DFT results

compound	case	functional	remark	binding energy (positive if bound) relative to interstitial H 6.0 Å into the amorphous InGaZnO4 (Fermi level at mid-gap of amorphous InGaZnO4) [eV]
N on O's site with added H near the interface of amorphous SiO2 on amorphous InGaZnO4	6.5 Å into the amorphous InGaZnO4 from interface 1	HSE06 hybrid DFT	one site in one model; includes a wider rearrangement of the stack; an unsure charge correction; the passivant doesn't stay bonded at the defect; binding against interstitial H probably comes from the glass's unlike sites, not an attraction; not checked against measurements	0.35